compound & space group & system & theory & remark & result \\
\hline
CH$_3$CCH$_2$ adsorption on Ni-terminated δ-Ni$_2$Si(100), axes ordered b < a < c & - & - & RPBE//rev-vdW-DF2 & the same calculation in rev-vdW-DF2 missed its lab check & formation energy with CH$_4$(g) and H$_2$(g) as reference states 3.35 eV \\
amorphous InGaZnO4 (cooled at 3 K/ps) & - & Ga atom (bonded to 5 O; 2.93 Å from the defect) at interstitial H (charge +1; as a hydroxyl; nearest metals Zn at 2.4 Å, Zn at 2.4 Å, In at 2.5 Å, Ga at 2.6 Å and Ga at 2.9 Å) & DFT (r2SCAN) & such values missed their lab check; a learned potential made the glass; includes a lasting rearrangement of the glass & C_Q(⁷¹Ga) 18.5 MHz; quadrupolar asymmetry parameter η$_Q$ 0.24 \\
isolated neutral C–W atom pair & - & lowest electronic state found, relative to the separate atoms & scalar-relativistic r2SCAN & not checked against measurements & interatomic potential energy U(r) at r = 0.5 Å 674.2 eV; interatomic potential energy U(r) at r = 0.6 Å 374.6 eV; interatomic potential energy U(r) at r = 0.7 Å 213.5 eV \\
gaseous Ir(CO)2(NO) & - & name: dicarbonyl(nitrosyl)iridium & ωB97M-V//ωB97X-D3(BJ) & - & N 2p component of the MO hosting the attached electron after geometry relaxation of the anion 38 %; O 2p component of the MO hosting the attached electron after geometry relaxation of the anion 35 %; C 2p component of the MO hosting the attached electron after geometry relaxation of the anion 19 %; fraction of the relaxed anion's excess-electron orbital outside the occupied free-atom shells 6 %; r$_{rms}$ of the extra electron's orbital in the relaxed anion 2.2 Å \\
intermediate of the gas-phase reaction SiCl(CH3)3 + Si(CH3)(OSiH3)3 → Si(CH3)4 + SiCl(OSiH3)3 & - & singlet, whose only reacting bonds are the old Si-C and the new Si-C; second reactant: a molecular model of a methyl; surface modeled: a low-k organosilicate & ωB97M-V//ωB97X-D3(BJ) & not checked against measurements & ΔH_298 with respect to the isolated reactants 190.4 kJ mol⁻¹ \\
zincblende gallium(III) arsenide & No. 216 & substitutional silicon on the gallium site paired with substitutional silicon on the arsenic site, charge 0, C3v symmetry & RPBE at r2SCAN's lattice & - & silicon–silicon bond distance in the defect centre (cell of 64 sites, Brillouin zone sampled at one point) 2.335 Å \\
bare W(110) & - & reaction Zr(NMe2)4 → Zr(NMe2)3* + NMe2* (Zr(NMe2)4 = tetrakis(dimethylamido)zirconium) at a full inhibitor layer of butanethiol (bound by BuSH → C4H9* + S* + ½ H2; 2.7 per nm²), 1.48 nm² cell, gas at 10 Pa & transition-state theory on r2SCAN+rVV10 & not checked against measurements; from a constrained structure, not a true saddle; the inhibitors move aside, over an unknown barrier; the product can fall back, so it assumes a further step that takes 1 s; the top may be a constrained point on the way into the layer; with estimated vibrations & base-10 logarithm of the per-site net rate in s⁻¹ at 150 °C, assuming no competing reactions -14.3; base-10 logarithm of the per-site net rate in s⁻¹ at 250 °C, assuming no competing reactions -15.5; base-10 logarithm of the per-site net rate in s⁻¹ at 350 °C, assuming no competing reactions -16.3 \\
tungstenite (tungsten disulphide) & No. 194 & fluorine interstitial, with the pure elements as reservoirs & hybrid DFT (HSE06) & a lower state may be missing; not checked against measurements & formation energy with the Fermi level at midgap -0.66 eV; preferred defect charge q with the electron chemical potential at mid-gap -1 e; E$_{form}$ at the VBM (q = -1) 0.14 eV \\